Calculated properties

Task: estimate the r²SCAN result for Ru5B2 (P63/mmc).
Answer: atomic volume 12 Å³ per atom

Q: What does r²SCAN+rVV10 give for CuTi2SbO6 (P-1)?
A: The atomic volume is 13 Å³ per atom.